First-principles data

AlBP2 (P3m1) by GW (G0W0@PBE) => computed E_g^dir 2.086 eV